First-principles data

Within r2SCAN+rVV10, C12H12N2S2 in P21 is found to have an elastic constant (C11) of 20.2 GPa, an elastic constant (C12) of 5.5 GPa, an elastic constant (C13) of 14.0 GPa, an elastic constant (C22) of 15.3 GPa, an elastic constant (C23) of 8.6 GPa and an elastic constant (C33) of 22.2 GPa. O₆Ta₂V in P3̄1m was studied in r2SCAN+U, where its elastic constant (C11) equals 334 GPa, its elastic constant (C12) equals 158 GPa, its elastic constant (C13) equals 70.7 GPa, its elastic constant (C33) equals 150 GPa, its elastic constant (C44) equals 70.1 GPa and its elastic constant (C15) equals -11.6 GPa. Within r2SCAN, Ti2Ge3Si in C2221 is found to have an elastic constant (C11) of 260 GPa, an elastic constant (C12) of 23.9 GPa, an elastic constant (C13) of 89.9 GPa, an elastic constant (C22) of 265 GPa, an elastic constant (C23) of 38.3 GPa and an elastic constant (C33) of 350 GPa. Within r2SCAN, Ti4Cr2Ge5 in Ibam is found to have an elastic constant (C11) of 257 GPa, an elastic constant (C12) of 74.6 GPa, an elastic constant (C13) of 42.1 GPa, an elastic constant (C22) of 276 GPa, an elastic constant (C23) of 33.5 GPa and an elastic constant (C33) of 248 GPa. Within r2SCAN, CaO₆TeZn₂ in R3 is found to have an elastic constant (C11) of 240 GPa, an elastic constant (C12) of 119 GPa, an elastic constant (C13) of 83.7 GPa, an elastic constant (C33) of 195 GPa, an elastic constant (C44) of 53.2 GPa and an elastic constant (C14) of -2.1 GPa. Within r2SCAN, K₂NiP₂ in Cmcm is found to have an elastic constant (C44) of 23.9 GPa, an elastic constant (C55) of 12.1 GPa and an elastic constant (C66) of 17.6 GPa. AgCu3V4O12 in Im-3 was studied in r2SCAN, where its elastic constant (C11) equals 440 GPa, its elastic constant (C12) equals 142 GPa and its elastic constant (C44) equals 96.4 GPa. RhPd2Pt5 in Fmmm was studied in r2SCAN, where its elastic constant (C44) equals 104 GPa, its elastic constant (C55) equals 50.5 GPa and its elastic constant (C66) equals 110 GPa.